Simulation summary

Within one-shot HSE06 on r2SCAN+rVV10 orbitals and geometries, a free-standing (-111) film of 6 cation layers cut from monoclinic (P21/c) HfO2 (bare, doped with 2 Sc for Hf and 1 O vacancy per 44 Å² cell, dopants in the second cation layer) (remark: the same calculation in r2SCAN+rVV10 missed its lab check; includes a move of the O vacancy to the surface) is found to have a segregation energy from the film's middle (negative if favorable) of -0.295 eV per Sc.